compound & symmetry & functional & result \\
\hline
In$_{2}$Al$_{5}$As$_{4}$Bi$_{3}$ & R3m & LDA & formation energy -0.17 eV per atom \\
WSeTe & C2/m & rVV10 & density of states within about 0.2 eV of the Fermi level 0.266 states/eV per atom \\
Ge3C & P-6m2 & r2SCAN & volume 17.4 Å³ per atom \\
NbGeP & P4/nmm & WC & density of states within about 0.2 eV of the Fermi level 0.288 states/eV per atom \\